C₂HfN₈Th₃ [No. 5]
functional: r2SCAN meta-GGA
ρ: 8.61 g/cm3
E_coh: 6.90 eV per atom